CaCdPH(11-20) (P63mc), 4.2 Å thick film by HSE06 → E_vac − E_VBM 5.10 eV
6H-ZnS, Ti_Zn (site 1 of 3), site fraction 1/18 by PBEsol → total spin magnetic moment of the cell 1.927 μ_B, maximum spin magnetic moment on a single atom 1.363 μ_B
Sc3Co2Zn3 (P-62m), neutral v_Zn, 24-site supercell by r2SCAN+rVV10 → density of states within about 0.4 eV of the Fermi energy 0.710 states/eV per atom
HfPd4Zn5 (P4/mmm), (110) surface, 4.4 Å film by PBEsol → density of states within about 0.2 eV of the Fermi energy 0.584 states/eV per atom
Cu3Nb2O8 (P-1), B substituting for Cu (site 1 of 2), 1 in 6 by BEEF-vdW (remark: not the ground state) → total spin magnetic moment of the cell 4 μ_B, maximum spin magnetic moment on a single atom 0.576 μ_B
GaAl3As4 (R3m) by MN15 → computed largest eigenvalue gap in the neighborhood of the Fermi level 3.118 eV, computed energy gap between occupied and unoccupied states 3.118 eV [measured: Ga0.25Al0.75As (alloy, F-43m): band gap 2.0 eV (300 K, indirect, Schottky barrier photoresponse)]
Sc6RuTeSe (P-6) by r2SCAN+rVV10 (remark: doubtful: it includes the strain energy of another functional's geometry) → formation energy per atom -0.88 eV atom⁻¹
Y6Ru5Ag, (001) surface slab, approximately 7 Å thick, {110} in cubic notation, with iron replacing the outermost ruthenium by HSE06 → computed electronic band gap 0.00 eV
MnFeBr4 (R-3m), Te_Br (next to 3 Mn), site fraction 1/16 by r2SCAN+rVV10 (remark: doubtful: the cells may be in different spin or electronic states, so their differences needn't come from the stated change) → substitution energy 2.09 eV
Ca2CoNiO2 (I-42m) by optB88-vdW → density of states within about 0.4 eV of the Fermi energy 0.485 states/eV per atom, degree of spin polarisation around E_F -80.67 %, maximum spin magnetic moment on a single atom 0.891 μ_B
La2Ir4CuAs3 (P-4m2), neutral v_As (4-fold site), 40-site supercell by r2SCAN → average nearest-neighbor outward relaxation at the defect site 0.193 angstrom, max. displacement of host atoms 0.194 angstrom
Hf2Ta3Si4 (P21/c) by PET-MAD-S 1.6 (machine-learned potential) → Voigt–Reuss–Hill shear modulus 108.8 GPa, E_Hill 268.2 GPa, ν_VRH 0.232, longitudinal wave speed c_L in a polycrystal 5.200 km/s, transverse elastic wave velocity in the polycrystal 3.072 km/s, Debye temperature Θ_D from the average sound velocity 400.5 K
La8Rh5Co (I-4), Ag substituting for Rh (site 1 of 2), 1 in 10 by HSE12s → density of states within about 0.4 eV of the Fermi energy 0.497 states/eV per atom
Ba2TiSnO6 (Amm2), neutral Cu interstitial, 30-atom cell by r2SCAN → max. displacement of host atoms 0.459 angstrom
hexagonal perovskite BaNiO3, Pt_Ni, site fraction 1/6 by GW (G0W0 from HSE06) → computed largest eigenvalue gap in the neighborhood of the Fermi level 3.746 eV, computed energy gap between occupied and unoccupied states 3.746 eV
ordered Cs2S0.5Se0.5 (R-3m) by HISS → computed largest eigenvalue gap in the neighborhood of the Fermi level 3.016 eV, computed energy gap between occupied and unoccupied states 3.016 eV